compound & space group & theory & volume [Å3/atom] \\
\hline
YPtAl$_{5}$ & P4/mmm & r²SCAN & 18.2 \\